Simulation summary

formula; case; theory; largest harmonic vibrational wave number ν̃ [cm⁻¹]
[Bi(NH3)(OH)(H2O)5]²⁺ in aqueous solution; distorted pentagonal bipyramidal, singlet; B3LYP-D4/C-PCM with no outer waters; 3846
aqueous [Cd(NH2OH)(H2O)5]²⁺; "octahedral, singlet, ligand bound by 1 amine N, protonated at O on N; ligand, in any protonation state: hydroxylamine"; B3LYP-D4/C-PCM with no outer waters; 3826
[Ce(C6H5O7)(H2O)6](aq); "capped square antiprismatic, doublet, ligand bound by 1 alcohol OH and 2 carboxyl O, protonated at coordinated alcohol O; ligand, in any protonation state: citrate"; B3LYP-D4/C-PCM with no outer waters; 3839
[SnCl(H2O)3]⁺ dissolved in water; seesaw, S = 0; B3LYP-D4/C-PCM with no outer waters; 3813
[VOF3(HF)(H2O)](aq); singlet with a distorted octahedral ligand arrangement; B3LYP-D4/C-PCM with no outer waters; 3883
aqueous [Si(C4H4O5)(OH)3]⁻; "trigonal bipyramidal, singlet, ligand bound by 1 alcohol O and 1 carboxyl O, protonated at carboxyl O; ligand, in any protonation state: L-malate"; B3LYP-D4/C-PCM with no outer waters; 3826
water-solvated [Ir(NH3)6]⁴⁺ cation; geometry: octahedral, multiplicity: 2; B3LYP-D4/C-PCM with no outer waters; 3510
aqueous [CoCl(H2O)5]²⁺; octahedral, singlet; B3LYP-D4/C-PCM with no outer waters; 3773
[CdF3(H2O)2]⁻(aq); distorted trigonal bipyramidal, singlet; B3LYP-D4/C-PCM with no outer waters; 3827
[Co(P2O7)(H2O)4]2- in aqueous media; "octahedral, quartet, ligand bound by 2 phosphoryl O; ligand, in any protonation state: pyrophosphate"; B3LYP-D4/C-PCM with no outer waters; 3830
[Ga(OH)3(H2O)2](aq); trigonal bipyramid, spin singlet; B3LYP-D4/C-PCM with no outer waters; 3821
aqueous [Cd(C3H4N2)(OH)(H2O)4]⁺; "octahedral, singlet, ligand bound by 1 ring N, protonated at ring N; ligand, in any protonation state: imidazole"; B3LYP-D4/C-PCM with no outer waters; 3839
C3H4N2(aq); "singlet, protonated at ring N; ligand, in any protonation state: imidazole"; B3LYP-D4/C-PCM with no outer waters; 3603
[P(OH)4]⁺ dissolved in water; singlet tetrahedral complex; B3LYP-D4/C-PCM with no outer waters; 3696
[TaO(C2H4NO2)2(OH)(H2O)](aq); "distorted pentagonal bipyramidal, singlet, ligand bound by 2 amine N and 2 carboxyl O; ligand, in any protonation state: glycinate"; B3LYP-D4/C-PCM with no outer waters; 3828
[Cu(NH3)3(H2O)2]²⁺ in aqueous solution; square pyramidal, doublet; B3LYP-D4/C-PCM with no outer waters; 3836